Calculated properties

Q: What does r2SCAN+rVV10 give for monoclinic SrAg2SnSe2S2(001) surface (C2, #5) (half a plane of Sr termination above Se, Ag and SnS)?
A: The outward shift δz of outer Sr atoms with respect to mid-slab is -0.75 Å.

Task: estimate the r2SCAN+U result for cubic Cs2CoF6(331) surface (Fm-3m, #225) (2 F termination above Cs).
Answer: outward shift δz of outer F atoms with respect to mid-slab -0.13 Å